Calculated properties

Within r²SCAN, MgPd3Au12 (P4/mmm) is found to have an average QTAIM charge of Mg of 1.65 e, an average QTAIM charge of Pd of 0.07 e and an average QTAIM charge of Au of -0.16 e.

Within r²SCAN, HfNbP (#62) is found to have an average QTAIM charge of Hf of 1.35 e, an average QTAIM charge of Nb of 0.44 e and an average QTAIM charge of P of -1.79 e.